Simulation summary

Calculations on a surface Ti atom (bonded to 5 N, and to Si of the adsorbate; 0.1 Å below the adsorbate-free surface's top heavy atom) beside reacted SiCl4 (split into Cl3Si (on Ti) and Cl (on Ti)) on TiN(100) (clean surface) (surface coverage 0.86 nm⁻²) with PBEsol ΔSCF on r2SCAN+rVV10 geometries (remark: its lab check passed, but had no case like this; other products may be lower) yield a Ti 2p3/2 relative binding energy (substrate line set to zero) of -0.02 eV.